Simulation summary

Compound & Space group & Case & Method & Remark & Result \\
\hline
trigonal Cl$_{6}$InNa$_{3}$ & - & (0001) face, 18.5 Å thin film & HSE06 hybrid DFT & - & calculated band gap 5.16 eV \\
Fe$_{2}$Hf$_{3}$Ni & P4/mmm, tetragonal & Co replacing Ni, substitution level 1/4 & DFT (PBEsol) & - & substitution energy 0.06 eV \\
Ir$_{3}$Mg$_{2}$Sb & P$\bar{3}$m1, trigonal & - & DFT (PBEsol) & - & elastic constant C44 50.42 GPa; Poisson's ratio (Hill average) 0.355; longitudinal speed of sound in a polycrystal 4.387 km/s; transverse speed of sound in a polycrystal 2.081 km/s; elastic Debye temperature 280.9 K \\
CoIrSiTi & F$\bar{4}$3m, cubic & - & DFT-LDA & not the ground state; doubtful: it includes the strain energy of another functional's geometry & formation energy -0.71 eV per atom \\
InS$_{3}$Si & P$\bar{3}$1m, trigonal & isolated sheet, layer number N = 1 & HSE06+D3 & - & calculated band gap 2.94 eV \\
CaMg$_{2}$Pt & Pnma, orthorhombic & - & LAK & - & density of states within about 0.4 eV of the Fermi level 0.451 states/eV per atom \\
SrLaAuGe & F-43m & - & r2SCAN meta-GGA & - & density of states within about 0.4 eV of the Fermi level 0.271 states/eV per atom \\
Y8CoAgAu & Cm & - & r2SCAN meta-GGA & - & mean distance from Ag to its 9 nearest neighbours 3.172 Å; mean distance from Au to its 9 nearest neighbours 3.152 Å \\